First-principles data

[hybrid DFT (HSE06)] Ru2CoAl3 [P4/mmm], (101)-oriented surface, 8.4 Å thin film (remark: doubtful: the cells may be in different spin or electronic states, so their differences needn't come from the stated change): N(E) within ~0.2 eV of EF = 0.229 states/eV per atom
[DFT (PBEsol)] MgCd4Se2Te3 [Cm], neutral Cd vacancy (next to 4 Te), 30-atom cell (remark: doubtful: the moment doesn't fit the electron count, so bands are partly filled on this k-mesh): net magnetic moment of the simulation cell (spin only) = 0.531 μB, maximum atom-resolved spin moment = 0.069 μB
[DFT (r2SCAN)] TiMo7 [R-3m], neutral Mo_Ti defect, supercell size: 32 atoms: N(E) within ~0.4 eV of EF = 0.500 states/eV per atom
[DFT (PBEsol)] TiO2-II [Pbcn], Ge substituting for Ti, 1 in 8: lattice parameter a = 4.519 Å, b-axis lattice constant = 5.469 Å, c-axis length = 4.869 Å, avg. dopant–NN distance (6 neighbors) = 1.916 Å, ΔV/V (per-atom volumes) = -1.090 %
[DFT (PBEsol)] BaCaGeS4 [P21/m]: calculated max. energy gap near EF = 2.225 eV, calculated energy gap between occupied and unoccupied states = 2.225 eV
[TM] HgGa2Se2 [C2/m], (010)-oriented surface, 9.3 Å thin film: VBM depth below vacuum = 4.99 eV
[PET-OMAD-S (machine-learned potential)] ScTe [P63/mmc], N substituting for Te (site 2 of 2), 1 in 16: substitution energy E_sub = 0.82 eV
[DFT (r2SCAN)] BeHgS2 [R3m], neutral Hg vacancy, 28-atom cell: mean radial displacement of the defect's first coordination shell (positive outward) = -0.245 Å, greatest distance moved by any host atom = 0.361 Å